| Crystal | System | Functional | Remark | Activation energy relative to the separately adsorbed reactants [eV] |
|---|---|---|---|---|
| reaction between adsorbed Ru(CH₃CH(CH₂)CH₃)F₄ and adsorbed atomic hydrogen giving adsorbed RuF₄ and CH₃CH(CH₃)CH₃ on the (110) surface of RuAl terminated by aluminum and ruthenium | - | RPBE//rev-vdW-DF2 | a much lower path may exist | 1.66 |
| reaction CHCHO* + O* → CHCO* + OH* on the Rh(100) surface | - | rev-vdW-DF2 | this method missed its lab check | 1.57 |
| reaction Ir(EtCp)(chd)* + O* → Ir(EtCp)* + cyclo[CH(O)CHCH2CH2CHCH]* on Ir(211) precovered with 7.7 O per nm² | 1.82 nm² cell, chd: 1,3-cyclohexadiene | rev-vdW-DF2 | this method missed its lab check on clean surfaces' barriers; an adsorbate's ring lies on the surface, and has nearly left its metal; the barrier may be too high, as the path starts above the reactants' lowest state; the path may rise further; only an estimate, as no saddle converged; further bonds break past the saddle | 3.01 |
| reaction ZrI4* + Al* → ZrI3* + AlI* on Al-terminated D023-ZrAl3(110) | - | rev-vdW-DF2 | this method missed its lab check; the saddle is only one stage's, and another may be higher; DFT didn't follow the whole path | 0.65 |